First-principles data

| Crystal | Symmetry | System | Method | Remark | Result |
|---|---|---|---|---|---|
| amorphous 1:4:1 indium-gallium-zinc oxide | - | O atom (bonded to 2 Ga and 1 Zn; to 1 In and 2 Ga without the defect; 2.58 Å from the defect) at an O vacancy (charge +2; the missing O was bonded to 2 Ga and 1 Zn; nearest metals Zn at 2.0 Å, Ga at 2.3 Å, Ga at 2.6 Å, In at 3.0 Å and Ga at 3.7 Å) | LAK on r2SCAN geometries | such values missed their lab check; a learned potential made the glass; includes a lasting rearrangement of the glass | ¹⁷O NMR quadrupolar coupling parameter C_Q 5.07 MHz |
| reaction Ir(EtCp)(chd)* + O* → Ir(cyclo[C(CHCH3)CHCHCHCH])(chd)* + OH* on Ir(111) precovered with 7.4 O per nm² | - | 1.61 nm² cell, chd: 1,3-cyclohexadiene | rev-vdW-DF2 | - | r(C···H) of the scissile bond in the transition structure 1.44 angstrom; d_TS(H-O), forming bond 1.16 angstrom; magnitude of the TS imaginary frequency with the slab atoms held fixed 1026 1/cm; net QTAIM charge on the adsorbate in the transition state 0.03 e; ΔZPE‡ (forward) -0.15 eV |
| monoclinic (P21/c) HfO2 with Sc on 3.12% of cation sites and H on 1.56% of anion sites | - | stress-free, Hf31ScO63H SQS supercell, one configuration | HSE06 on r2SCAN+rVV10 geometries | not checked against measurements | highest occupied level relative to that of the polar Pca2_1 phase, aligned at the anions 0.01 eV; anion-aligned conduction band edge, with the polar Pca21 phase's conduction band edge as zero -0.22 eV |
| InP | - | P(In) center, total magnetization (μB): 1 for q = +1, 0 for q = 0, metastable minimum for q = 0 | DD-r2SCAN | - | ε(0/+) − E_v 1.16 eV; E_c − ε(0/+) 0.32 eV |
| CoSi2(111) without adsorbates, its outer trilayer consisting of one Co plane between two Si planes | - | surface Si atom (bonded to 3 Co and Si, and to Si of the adsorbate; level with the adsorbate-free surface's top heavy atom) beside reacted SiI4 (split into I2Si (on Co and Si) and 2 × I (on Co and Si)), at a coverage of 0.91/nm² | PBEsol ΔSCF on r2SCAN+rVV10 geometries | its lab check passed, but had no case like this; other products may be lower | E_B(Si 2p3/2) (E_F = 0, calibrated to one experimental line) 99.32 eV; Si 2p3/2 relative binding energy (substrate line set to zero) -0.26 eV |
| monoclinic O2Zr | - | nearest-neighbor Y(Zr)–Ti(Zr) pair, q = -1 | DFT (r2SCAN) | such values missed their lab check, which had only other elements | initial-state chemical shift of the zirconium 3d binding energy for one atom 3.1 Å from the centre of the defect, referenced to the perfect lattice -0.15 eV; initial-state chemical shift of the zirconium 3d binding energy for one atom 4.2 Å from the centre of the defect, referenced to the perfect lattice -0.26 eV; initial-state chemical shift of the zirconium 3d binding energy for one atom 4.7 Å from the centre of the defect, referenced to the perfect lattice -0.27 eV |
| amorphous 10:1:1 indium-gallium-zinc oxide | - | In atom (bonded to 5 O at 2.10 to 2.24 Å), pristine structure from quench run 7 | HSE06 on r2SCAN geometries | such values missed their lab check, which had only other elements; a learned potential made the glass; the sign means little, as η is near 1 | ¹¹⁵In quadrupolar coupling constant C_Q 198 MHz |
| monoclinic HfO2 | - | Er(Hf) center, defects of charge -1 at 1×10²⁰ cm⁻³, no scattering by free electrons or holes, mean over crystal directions | PBEsol (partly with r2SCAN force constants) + T-matrix and Boltzmann transport | the same calculation in r2SCAN missed its lab check on dopants that give free carriers; the host's anharmonic force constants fit less well than usual | lattice thermal conductivity κ_L at 300 K in the mass-only approximation for defect scattering 13.1 W m-1 K-1 |
| amorphous In-Zn oxide (In:Zn = 2:1) | - | O atom (bonded to 3 In and 1 Zn; 3.34 Å from the defect) at interstitial H (charge -1; as a hydroxyl; nearest metals Zn at 2.4 Å, In at 2.5 Å, Zn at 2.6 Å, In at 2.8 Å and In at 3.1 Å) | DFT (r2SCAN) | such values missed their lab check; a learned potential made the glass; metals trap two of the electrons, and in HSE06 such forms are almost never as stable as charge +1; includes a lasting rearrangement of the glass | ¹⁷O NMR quadrupolar coupling parameter C_Q -2.09 MHz; quadrupole asymmetry parameter η 0.81 |
| bare Ru(0001) | - | band of the Ru-C stretch of CH bonded to two C and Ru (mixed with the skeletal bend at CH bonded to two C and Ru; one mode per cell) at the reacting site after the step C5H5* → C5H4* + H* (earlier: Cp is adsorbed alone), 1.0 nm² cell | rev-vdW-DF2 | such values missed their lab check in r2SCAN+rVV10; the product may have lower forms | harmonic wavenumber 377 1/cm |
| the reaction MoP(PF3)4* → Mo(PF3)4* + P* on Mo/N-terminated β-Mo2N(001) | - | - | harmonic transition-state theory on r2SCAN+rVV10//rev-vdW-DF2 | the same calculation in rev-vdW-DF2 missed its lab check on barriers; only an estimate, as no saddle converged | 300 °C reverse rate constant per site at unit coverages, log10(k/s⁻¹) 3.0 |
| the reaction 3/2 [RhCl3]2(g) + 7/2 Si2H6(g) → Rh3Si4(s) + 3 SiHCl3(g) + 9 H2(g) | - | - | CCSD(T) with measured sublimation enthalpies and rev-vdW-DF2's formation energy of the solid | - | Δ_rH(298 K) -21.27 eV |
| 4H-CSi | - | nearest-neighbor C(Si)–Al(Si) pair, 4H polytype, charge 0, spin 1/2, on the quasi-cubic site of Si and the quasi-cubic site of Si, about C1 symmetry, nucleus: Si with 4 C at 1.87 to 1.94 Å, 1.94 Å from the atom with the most spin | r2SCAN on HSE06 geometries | - | net spin within the atom's Voronoi cell 0.004 electrons |
| gaseous Co(SiCl3)(acac) | - | acac: acetylacetonate | PW6B95-D3(BJ)//ωB97X-D3(BJ) | - | ΔE(doublet − quartet) 28.0 kJ mol⁻¹ |
| Rh interstitial in a-CaMgSi2O6 | - | charge state +1, averaged over cells | PBEsol on r2SCAN geometries | not checked against measurements; a learned potential made the glass; a lower path may be missing | effective migration barrier over 10 Å, measured from the lowest site 1.83 eV |
| Al2Pt | Fm-3m, cubic | Nb diffusing by the vacancy mechanism, on the Al sublattice, in a pair with one Al vacancy | optB86b-vdW on r2SCAN geometries | the same calculation in r2SCAN missed its lab check | E_a for diffusion at constant c_v 1.04 eV |
| amorphous gallium-zinc oxide (1:1 Ga:Zn) | - | Zn atom (bonded to 4 O; 2.62 Å from the defect) at interstitial H (charge +1; as a hydroxyl; nearest metals Zn at 2.4 Å, Zn at 2.4 Å, Zn at 2.6 Å, Ga at 2.7 Å and Zn at 2.7 Å) | DFT (r2SCAN) | such values missed their lab check; a learned potential made the glass; includes a lasting rearrangement of the glass; the sign means little, as η is near 1 | ⁶⁷Zn quadrupolar coupling constant C_Q 20.3 MHz; quadrupole asymmetry parameter η 0.96 |
| MgO(100) surface without adsorbates | - | one impact of a neutral 50 eV Ar atom, incident along the normal, aimed at a point 0.1 Å from the highest Mg atom, on a line that passes 0.10 Å from Mg at the top and 0.09 Å from O 2.1 Å below the top, slab at 0 K | r2SCAN molecular dynamics | not checked against measurements; one trajectory, not a mean | outgoing kinetic energy of the scattered argon projectile 3.07 eV; percentage of initial kinetic energy retained by the reflected argon 6.1 %; angle between the outgoing direction of the reflected Ar and the surface normal 4 deg; angle through which the reflected Ar projectile is deflected from its original direction 176 deg |
| reaction WCl6(g) + 3 chd(g) → W(s) + 3 C6H6(g) + 6 HCl(g) | - | chd: 1,3-cyclohexadiene | CCSD(T) with measured sublimation enthalpies | - | Δ_rH(298 K) -0.83 eV |
| pristine C54 TiSi2(001) | - | N atom (bonded to H, C and Si) of intact adsorbed SiH2(NHtBu)2, at a coverage of 0.64/nm² | RPBE ΔSCF on r2SCAN+rVV10 geometries | its lab check passed, but had no case like this; the thin slab distorts; the surface is metastable, as it has a lower form; at best metastable, as a reacted form is lower | E_B(N 1s) (E_F = 0, calibrated to one experimental line) 398.56 eV |
| regular Ge-Ge bond with added H and OH near the interface of GeO2 on Ge(001) | - | at a depth of 1.1 Å in the Ge from interface 1 | DFT (r2SCAN) | one site in one model; a lower structure may be missing; not checked against measurements | passivation energy relative to molecular H2 and O2, E_F at Ge mid-gap, negative when exothermic -2.29 eV; passivation reaction energy (negative if exothermic) from H2O (Fermi level at mid-gap of Ge) 0.19 eV |
| Cu(CH3C(O)CHC(CH2)O)(P(CH3)3) adsorbed on Al/Cu-terminated θ-CuAl2(101) | - | - | rev-vdW-DF2 | this method missed its lab check; some starts fell apart, so it may be short-lived | formation energy relative to Cu(s), CH4(g), H2O(g), PH3(g) and H2(g) 4.40 eV |
| tetragonal O3PbTi | - | Cd(Pb) center, optimal growth conditions for doping, Cd at -1.62 eV and Pb at -1.59 eV on a chemical-potential scale where the pure elements are 0 | r2SCAN with HSE06 band edges | not checked against measurements | defect formation energy of the 0 charge state for E_F at the valence band edge 0.60 eV; energy of defect formation with the Fermi level at the gap centre 0.60 eV |
| CH3CH2I adsorbed on Rh(111) precovered with 1.9 acac per nm² | - | 1.57 nm² cell, acac: acetylacetonate | r2SCAN+rVV10//rev-vdW-DF2 | the same calculation in rev-vdW-DF2 missed its lab check on clean surfaces; the slab's lower magnetic state isn't used | ΔE_ads (negative for stable adsorption) -1.34 eV |